First-principles data

With DFT-r2SCAN, we obtain for Ca₃Au₅ in P6̄2m a formation energy from the elements of -0.80 eV/atom. Calculations on the (-111) surface of Cu2ZnSiTe2S2 in P1 with HSE06, as a correction to r²SCAN+rVV10 (remark: from the mean of two faces 1.0 eV apart; a learned potential puts a cut that couldn't be used 0.13 J/m² lower) yield an ionization energy of the lowest-energy surface (HSE06) of 6.19 eV and a HSE06 electron affinity of 3.93 eV.